Simulation summary

SCAN+rVV10 predicts that Ba4H4ICl3 (space group I4mm, #107) has a calculated band gap E_g of 3.54 eV.

TPSSh gives Sr2AgAs (space group R-3m, #166) a calculated band gap E_g of 0.87 eV.

hybrid DFT (HSE06) gives L12 TiPd3 (space group Pm-3m, #221) (uniaxial strain ε = +3% along [111]) a calculated band gap E_g of 0.00 eV.

DFT (r2SCAN) predicts that Mn2Ga2Ge (space group P-3m1, #164) has a calculated band gap E_g of 0.00 eV.

PBEsol+U gives Zn3CdO2Se2 (space group C2) a calculated band gap E_g of 0.50 eV.

DFT (r2SCAN) predicts that CaMgS2 (space group R-3m, #166) has a calculated band gap E_g of 3.20 eV.

hybrid DFT (HSE06) predicts that Ta2CoAl3 (space group R-3m, #166) (+1% [11-20] uniaxial strain, lateral dimensions fixed) has a calculated band gap E_g of 0.00 eV.

hybrid DFT (HSE06) predicts that TaNbAu2 (space group P4/mmm, #123) has a calculated band gap E_g of 0.00 eV.

hybrid DFT (HSE06) gives Mg8SnGe3 (space group Pm-3m, #221) a calculated band gap E_g of 0.24 eV.

HSE06+D3(BJ) predicts that Bi2As3P3S12 (space group Pm, #6) has a calculated band gap E_g of 1.26 eV.

GW (G0W0@r2SCAN) gives TiPtSi (space group F-43m, #216) (+1% (001) biaxial strain, out-of-plane dimension fixed) a calculated band gap E_g of 1.31 eV.

BLYP predicts that YN2 (space group C2/c, #15) has a calculated band gap E_g of 0.00 eV.

HSEsol+SOC predicts that Sr2MgAlIn2 (space group Cm, #8) (uniaxial strain ε = +0.75% along [010]) has a calculated band gap E_g of 0.00 eV.

r2SCAN+rVV10 gives PtNiCu2 (space group I4/mmm, #139) a calculated band gap E_g of 0.00 eV.

evGW0@r2SCAN gives GeSi7 (space group Cm, #8) (-2.4% (001) biaxial strain, out-of-plane dimension fixed) a calculated band gap E_g of 0.94 eV.

vdW-DF3-opt1 gives MoWSi4 (space group Cmmm, #65) (cell parameters taken from MoWGe4) a calculated band gap E_g of 0.00 eV.

PBE0+SOC gives In2GaAlAs4 (space group R3m, #160) a calculated band gap E_g of 1.27 eV.

DD-r2SCANH gives MgCd4S2Se3 (space group R3m, #160) (cell parameters taken from MgZn4S2Se3) a calculated band gap E_g of 2.47 eV.

GW (G0W0@HSE06) predicts that MgCd2WO6 (space group R3, #146) (remark: doubtful: differences from other cells or methods may come from unequal k-meshes, smearings or other settings) has a calculated band gap E_g of 4.25 eV.

DFT-PBEsol gives BaNiSi (space group P4/nmm, #129) a calculated band gap E_g of 0.00 eV.

PBEsol+DMFT gives RuPt3 (space group Pmmm, #47) a calculated band gap E_g of 0.00 eV.

hybrid DFT (HSE06) predicts that K2YScTe4 (space group P2/m, #10) has a calculated band gap E_g of 1.77 eV.

DFT (r2SCAN) predicts that SrCa2As2 (space group P-3m1, #164) ((0001) biaxial strain, ε = -2.4%) has a calculated band gap E_g of 2.04 eV.

rSCAN gives MgAs2 (space group I4122, #98) (under +3.6% shear between [110] and [001]) a calculated band gap E_g of 1.13 eV.

DFT-PBEsol predicts that MgSc2C (space group R-3m, #166) (cell parameters taken from MgSc2O) has a calculated band gap E_g of 0.00 eV.

Experiment gives unstrained HfSe2 (P-3m1) a band gap of 1.1 eV. r2SCAN+D3(BJ)+SOC gives 1T-hafnium diselenide (space group P-3m1, #164) ((0001) biaxial strain, ε = -3.6%) (remark: doubtful: the gap is so narrow that the bands may be crossed or inverted) a calculated band gap E_g of 0.04 eV.

M05 gives NaLiIn2O4 (space group I-4, #82) a calculated band gap E_g of 4.11 eV.

r2SCAN+D3(BJ) predicts that Ga2SeS (space group R3m, #160) has a calculated band gap E_g of 1.63 eV.

As measured, As2O3 (phase not stated) has a band gap of 4.0 eV. HSEsol gives As2O3 (space group R3m) a calculated band gap E_g of 4.43 eV.

r2SCAN+D3(BJ) gives K2In2Si3GeO12 (space group P1) a calculated band gap E_g of 4.05 eV.

vdW-DF3-opt1 predicts that GaSeI (space group C2/m, #12) (cell parameters taken from AlSeI) has a calculated band gap E_g of 0.87 eV.

DFT (LDA) predicts that WC-type TaC (space group P-6m2) (+1.12% shear strain between [11-20] and [1-100]) has a calculated band gap E_g of 0.00 eV.